Computed values

PBEsol+DMFT at 600 K with no U on the anions gives farringtonite-type Co3(PO4)2 a 633 nm optical reflectivity within DMFT of 7 %.

r2SCAN+DMFT at 600 K with no U on the anions gives Li1 O4 Ti1 V1 in Imma (remark: as a metal, which may be false) a 633 nm optical reflectivity within DMFT of 13 % and an energy gap of the paramagnetic state in the DFT+DMFT calculation of optical properties of 0.0 eV.